Task: estimate the r2SCAN+rVV10//rev-vdW-DF2 result for NO(ads) on CoAl(110) with Al/Co termination (remark: the same calculation in rev-vdW-DF2 missed its lab check on binding energies; the slab's lower magnetic state isn't used).
Answer: harmonic Gibbs free energy of adsorption at 10 Pa and 200 °C -1.50 eV, harmonic Gibbs free energy of adsorption at 10 Pa and 300 °C -1.25 eV and harmonic Gibbs free energy of adsorption at 10 Pa and 400 °C -1.01 eV

Task: estimate the r²SCAN result for an O atom (bonded to 1 Ga and 2 Zn; to 1 Ga and 3 Zn without the defect; 1.60 Å from the defect) at interstitial H (charge -1; as a hydroxyl; nearest metals Ga at 2.2 Å, Zn at 2.4 Å, In at 2.7 Å, Ga at 2.8 Å and Zn at 2.9 Å) in amorphous InGaZnO4 of low density (5.53 g/cm³) (remark: such values missed their lab check; a learned potential made the glass; metals trap two of the electrons, and in HSE06 such forms are almost never as stable as charge +1; includes a lasting rearrangement of the glass).
Answer: ¹⁷O NMR quadrupolar coupling parameter C_Q -2.87 MHz and quadrupolar asymmetry 0.69